Computed values

formula  symmetry  system  theory  volume per atom [Å³/atom]
tetragonal gold germanide Au₄Ge  P4/nbm, tetragonal  -  PET-OMAD-S (machine-learned potential)  18.0
orthorhombic indium gallium sulfide In₂GaS  Cmcm, orthorhombic  (010)-plane biaxial strain: -1%  HSE06  22.3
cubic V-Rh-Pt compound V₄RhPt  F-43m, cubic  -  PBEsol  13.1
orthorhombic B₃InN₄  Amm2, orthorhombic  -  HSE06  9.7
InAlN2  P-4m2  at 2 GPa  MACE-MPA-0 (machine-learned potential)  12.8
BaAs3  C2/m  +1% uniaxial strain along [001]  PET-OMAD-S (machine-learned potential)  27.0
orthorhombic titanium molybdenum germanide TiMoGe  Pnma, orthorhombic  at a pressure of 5 GPa  r2SCAN  15.4
Heusler AlCo₂Ta  -  (001)-plane biaxial strain: +0.5%  PET-OMat-S (machine-learned potential)  13.2
zinc-blende cobalt mononitride  -  (110)-plane biaxial strain: -2%  CHGNet 0.3.0 (machine-learned potential)  9.6
hexagonal Mg-La-Pt-Pd compound Mg₃La₃Pt₂Pd  P-62m, hexagonal  -  PET-OMat-S (machine-learned potential)  23.9
rhombohedral potassium cadmium tin iodide K₂CdSnI₆  R3, rhombohedral  -  PET-OMAD-S (machine-learned potential)  40.9
trigonal tantalum niobium tungsten carbide TaNb₆WC₄  P3m1, trigonal  -  PET-OMat-S (machine-learned potential)  14.0